Calculated properties

| Crystal | Symmetry | Theory | Magnetocrystalline anisotropy energy per unit volume [MJ/m³] | Magnetocrystalline energy [meV per magnetic atom] |
|---|---|---|---|---|
| FeTaY | P4/nmm | r2SCAN + spin-orbit coupling | -0.49 | -0.19 |
| MnHf2 | C2/m | r2SCAN + spin-orbit coupling | 2.84 | 1.1 |